Simulation summary

B1WC gives monoclinic Hg3Se4Te2Zn3 in Cm, no. 8 a computed Eg^dir of 0.675 eV. PBEsol on HSE06 bands + spin-orbit coupling gives tetragonal ordered Sn0.125Si0.875 in P-4m2, no. 115 ((001)-plane biaxial strain: -1%) (remark: doubtful) a directionally averaged electron mobility at 300 K of 655.8 cm²/Vs, an average in-plane electron mobility at 300 K (strain plane) of 472.0 cm²/Vs, an electron drift mobility at 300 K, perpendicular to the strain plane of 1023 cm²/Vs, a 300 K hole mobility μp, avg. over crystal directions of 2890 cm²/Vs, an average hole drift mobility in the plane of strain at 300 K of 3011 cm²/Vs and a mobility of holes along the normal to the strained plane at T = 300 K of 2648 cm²/Vs. r²SCAN gives orthorhombic AgCoIrNi in Pmm2, no. 25 (lattice parameters set to CoNiAgCu values) a lowest optical-branch frequency at the BZ center (negative for an imaginary mode) of 95.48 cm-1. SOGGA gives BaSi2 in P4332 (+2.4% biaxial strain in the (001) plane, other dimensions held) a lowest optical-branch frequency at the BZ center (negative for an imaginary mode) of 52.44 cm-1.